Computed values

* SrReO3 (space group C2/m), Sb substituting for Re, 1 in 6: PBEsol substitution energy E_sub 2.11 eV
* 4H-Ge (space group P63/mmc), Pd substituting for Ge (site 2 of 2), 1 in 32: optB88-vdW (remark: doubtful: it includes the strain energy of another functional's geometry) substitution energy E_sub 0.49 eV
* monoclinic Ga4In4SSe7 (space group Cm), tin replacing gallium (site 1 of 4), substitution level 1/8: MACE-MPA-0+D3(BJ) (machine-learned potential) substitution energy E_sub 0.46 eV
* tetragonal Cu2BeSiTe4 (space group I-42m), selenium replacing tellurium, substitution level 1/16: PBEsol substitution energy E_sub -0.41 eV
* TaW3S2Se6 (space group P-6m2), P substituting for Se (site 1 of 3), 1 in 18: r²SCAN (remark: doubtful: it includes the strain energy of another functional's geometry) substitution energy E_sub 1.40 eV
* orthorhombic AlWO4 (space group Cmmm), gold replacing tungsten, substitution level 1/4: r²SCAN substitution energy E_sub 6.43 eV
* trigonal Sn2GeSeTe2 (space group P3m1), phosphorus replacing selenium (next to 6 Sn), substitution level 1/6: LDA (remark: doubtful: it includes the strain energy of another functional's geometry) substitution energy E_sub 0.79 eV
* wurtzite ZnSe, germanium replacing zinc, substitution level 1/18: HSE06 substitution energy E_sub 2.37 eV
* RuPtNi2Si8 (space group P-1), Co substituting for Ni, 1 in 6: HSE06 (remark: doubtful: it includes the strain energy of another functional's geometry) substitution energy E_sub 0.02 eV
* ZrTiPt2Si2 (space group Pmc21), Cu substituting for Pt (next to 2 Pt, 4 Si, 4 Ti and 2 Zr), 1 in 8: r²SCAN substitution energy E_sub 1.65 eV
* tetragonal Al6CuTa (space group P4/mmm), zinc replacing copper, substitution level 1/4: HSE06 substitution energy E_sub 0.37 eV
* triclinic Al2Ga6P7Sb (space group P1), indium replacing aluminum (next to 2 P and 2 Sb), substitution level 1/4: PET-OMat-S (machine-learned potential) substitution energy E_sub 0.79 eV